SrZn₄ (Cmcm, no. 63); DFT (r2SCAN); magnetic moment: 0.0 μB/atom
Ni₄Sc₃Ti (P4/mmm, no. 123), (110) slab, NSP calculation; DFT (r2SCAN); surface energy: 1.5 J/m2
Au₂BaSe₄Si (I222, no. 23); hybrid DFT (HSE06); calculated band gap: 1.6 eV
L21 GaHfNi₂, (331) slab, NSP calculation; r2SCAN+rVV10; surface energy: 2.3 J/m2
GeNZr₂ (P6₃/mmc, no. 194), (20-21) slab; DFT (r2SCAN); surface energy: 1.6 J/m2
As₇C₈SiTi₁₆ (P-6m2, no. 187); DFT (r2SCAN); shear modulus: 90 GPa; Young's modulus: 231 GPa
C₂Ti₃ (P-3m1, no. 164), NSP calculation; DFT (r2SCAN); volume: 12 Å³/atom
Mg3N2 (Ia-3); DFT (r2SCAN); formation energy: -0.9 eV/atom [measured: formation enthalpy -461.2 kJ/mol, or -0.956 eV/atom (298 K)]
Sr6ScAl(BO3)6 (R-3); DFT (r2SCAN); formation energy: -3.1 eV/atom
Sr2SnSe4 (Ama2); r2SCAN+rVV10; shear modulus: 17 GPa; Young's modulus: 43 GPa
ordered Mg₃Sc₀.₁₂₅Al₁.₈₇₅N₄ (P1, no. 1); r2SCANh; volume: 11 Å³/atom
Ba₄O₆Pd (R-3c, no. 167); DFT (r2SCAN); elongation of the equilibrium shape: 1.37; flatness of the equilibrium shape: 1; share of the equilibrium shape on its main form of face: 47 %; mean surface energy of the equilibrium shape: 0.78 J/m²; formation energy of a 5 nm particle: -2.205 eV per atom; sphericity of the equilibrium shape: 0.92
CoFe₅ (Cmmm, no. 65), Cuᵢ; DFT (r2SCAN); volume that one added Cu atom takes up: 22.3 Å³; change of the cell's net moment with one Cu atom added: 0.89 μB
AgBi7Ge8Te20 (P1); r2SCAN+rVV10; density: 7.11 g/cm³; energy above competing phases: 57 meV/atom; cohesive energy: 3.00 eV/atom; states at Fermi level: 0.41 per eV per atom
BaCrO₇P₂ (P-1, no. 2); r2SCAN+U; largest atomic moment: 3.13 μB; magnetisation: 0.00 T; lead of parallel spins over the best other order: -1 meV per magnetic atom
Ba₄Cl₅Sb (Immm, no. 71); DFT (r2SCAN); calculated band gap: 1.6 eV